Compound, Symmetry, Method, Result
Y2SnSe, R-3m, r2SCAN+rVV10, density of states at the Fermi level with spin-orbit coupling 0.25 per eV per atom
CoPd4Au, "Pmmm, No. 47", r²SCAN, density of states at the Fermi level with spin-orbit coupling 0.70 per eV per atom
SrAgAu2Ge, "Imm2, No. 44", r²SCAN, density of states at the Fermi level with spin-orbit coupling 0.40 per eV per atom
Nb3W2B6, Cmmm, r²SCAN, density of states at the Fermi level with spin-orbit coupling 0.34 per eV per atom; atomisation energy per atom including spin-orbit effects 7.15 eV per atom
Mg3MnTa2N6, C2/m, r²SCAN, density of states at the Fermi level with spin-orbit coupling 0.10 per eV per atom; atomisation energy per atom including spin-orbit effects 5.51 eV per atom
CaTa6Sn6, "P6/mmm, No. 191", r²SCAN, density of states at the Fermi level with spin-orbit coupling 0.43 per eV per atom
Sc2CoPtC, "P4/mmm, No. 123", r²SCAN, density of states at the Fermi level with spin-orbit coupling 0.45 per eV per atom; atomisation energy per atom including spin-orbit effects 5.80 eV per atom
La2IrZn2, "C2/m, No. 12", r²SCAN, density of states at the Fermi level with spin-orbit coupling 0.70 per eV per atom; atomisation energy per atom including spin-orbit effects 3.96 eV per atom
SrPtSn, "C2/m, No. 12", r²SCAN, density of states at the Fermi level with spin-orbit coupling 0.43 per eV per atom
Mg2TiAu3, "P4/mmm, No. 123", r²SCAN, density of states at the Fermi level with spin-orbit coupling 0.47 per eV per atom
Ti4AgAu, "P4/mmm, No. 123", r²SCAN, density of states at the Fermi level with spin-orbit coupling 0.43 per eV per atom
Sr2IrO4, I4/mmm, r²SCAN, density of states at the Fermi level with spin-orbit coupling 0.36 per eV per atom
FeRh3Ir12, "P4/mmm, No. 123", r²SCAN, density of states at the Fermi level with spin-orbit coupling 0.88 per eV per atom; atomisation energy per atom including spin-orbit effects 6.11 eV per atom
Ca2Au9Bi, "R-3m, No. 166", r²SCAN, density of states at the Fermi level with spin-orbit coupling 0.27 per eV per atom
Hf3Cu2Al7, "R-3m, No. 166", r²SCAN, density of states at the Fermi level with spin-orbit coupling 0.39 per eV per atom; atomisation energy per atom including spin-orbit effects 4.65 eV per atom
Mn3Ir, "P63/mmc, No. 194", r²SCAN, density of states at the Fermi level with spin-orbit coupling 0.53 per eV per atom; atomisation energy per atom including spin-orbit effects 4.35 eV per atom
HfAg, "P4/nmm, No. 129", r²SCAN, density of states at the Fermi level with spin-orbit coupling 0.54 per eV per atom
Ag2PbNiCl8, "P2/m, No. 10", r2SCAN+U+rVV10, density of states at the Fermi level with spin-orbit coupling 0.46 per eV per atom
Ba2Zn3Sn, Fmmm, r²SCAN, density of states at the Fermi level with spin-orbit coupling 0.44 per eV per atom
TiPd6Tl, "P4/mmm, No. 123", r²SCAN, density of states at the Fermi level with spin-orbit coupling 0.31 per eV per atom
MgHf2Ru5B2, "P4/mbm, No. 127", r²SCAN, density of states at the Fermi level with spin-orbit coupling 0.79 per eV per atom; atomisation energy per atom including spin-orbit effects 6.21 eV per atom
Sr2Ga7Sn, "P-4m2, No. 115", r²SCAN, density of states at the Fermi level with spin-orbit coupling 0.25 per eV per atom
Ca5Sn3, "I4/mcm, No. 140", r²SCAN, density of states at the Fermi level with spin-orbit coupling 0.86 per eV per atom
SbPoBr, P3m1, r2SCAN+rVV10, density of states at the Fermi level with spin-orbit coupling 0.00 per eV per atom